[r2SCAN] Co2Ru5 intermetallic in P-6, No. 174: net magnetic moment = 0.00 μB per atom
[LDA+U, by the generalised Bloch theorem] Mg11Ni2Mn7Ge10O40 in R-3m, No. 166: period of the spin spiral, by the generalised Bloch theorem = 9 Å
[r²SCAN+DMFT at 600 K with a fixed double counting] Fe6CoPt2 intermetallic in I4/mmm, No. 139, double counting: fixed, bands: r2scan, kelvin: 600: magnetic ions' share of the states at the poorer edge of the gap by DMFT, taken as 0 if there is no gap or a wide band sets it = 0.00 %, mean lasting moment of the Fe atoms by DMFT = 2.27 μB
[r2SCAN] yttrium tantalum nitride (YTaN) in Pmmn, No. 59: formation energy = -1.25 eV per atom
[r2SCAN] SbAsS3 in P2_1/c, No. 14: formation energy = -0.22 eV per atom
[r2SCAN] ZnAlGeN3 in P21: density = 5.19 g/cm³, energy above competing phases = 1 meV/atom, cohesive energy = 4.65 eV/atom
[r2SCAN] manganese germanide (Mn4Ge) in I4/m, No. 87, (100) face: surface energy = 1.68 J/m²
[r2SCAN] strontium tungsten germanide (SrW4Ge) in Amm2, No. 38: formation energy = -0.17 eV per atom